{"compound": "clean Si(001)-2×1", "system": "band of the antisymmetric B-H stretch of BH2 bonded to Ge (one mode per cell) at the reacting site after the step BH3(g) → BH2* + H* (at neighbouring atoms of two dimers in one row (bare Si and bare Ge)), 2.4 nm² cell", "method": "r2SCAN+rVV10", "remark": "not checked against measurements; this method's intensities are noisy on Si and Ge, and weak ones by twofold or more; the product may have lower forms", "infrared intensity I_⊥ (per cell, field perpendicular to the surface plane) [km/mol]": 3.5}